First-principles data

W₆IrCo (Pm3̄), neutral Co-on-Ir antisite (Co_Ir), 32-atom cell
functional: r2SCAN+rVV10
average DOS within approximately ±0.4 eV of the Fermi level: 0.847 states/eV per atom
near-E_F spin polarization: -11.77 %
cell spin magnetic moment: 11.75 μB
highest spin moment of any atom: 1.693 μB

Y₂AuCuSi₂ (P6̄m2), Pt-for-Cu substitution (Pt_Cu), 1 in 4
functional: r2SCAN+rVV10
ΔE_sub: -1.70 eV